Calculated properties

Q: What does DFT-r2SCAN give for La6Cu3Zn10In2Ga9 (space group P2) (far pair)?
A: The lattice parameter a is 6.118 angstrom, the unit-cell edge length b is 10.60 angstrom, the lattice parameter c is 9.650 angstrom and the d_min(In–In) is 6.399 angstrom.